Simulation summary

We ran HSE06 hybrid DFT on Ga on As's site next to Zn on Ga's site in zinc-blende GaAs in F-43m (charge 0, spin 1/2, about Cs symmetry) (remark: probably depends on the cell's size) and found that its total spin population on the As atoms is 0.42 electrons, its total spin population on the Ga atoms is 0.57 electrons and its total spin population on the Zn atoms is 0.00 electrons. When a Fe_Ga-As_N pair in GaN (charge -1, spin 2, about C1 symmetry) is calculated with PBEsol on HSE06 geometries, the total spin population on the As atoms is 0.09 electrons, the total spin population on the Fe atoms is 3.25 electrons, the total spin population on the Ga atoms is 0.17 electrons and the total spin population on the N atoms is 0.49 electrons. When a C_i-As_C pair in C in Fd-3m, no. 227 (charge +2, spin 1/2, about Cs symmetry) is calculated with PBEsol on HSE06 geometries, the total spin population on the As atoms is 0.03 electrons and the total spin population on the C atoms is 0.97 electrons. When As on Ge's site next to F on O's site in rutile GeO2 in P42/mnm (charge +1, spin 1/2, about Cs symmetry) is calculated with r²SCAN on HSE06 geometries (remark: this charge is never the stable one), the total spin population on the As atoms is 0.33 electrons, the total spin population on the F atoms is 0.06 electrons, the total spin population on the Ge atoms is 0.05 electrons and the total spin population on the O atoms is 0.55 electrons.